Simulation summary

According to r²SCAN+D4, orthorhombic CO₄Ta (Cmmm) (remark: without LO-TO splitting) has a top zone-centre optical mode of 1720 cm^-1.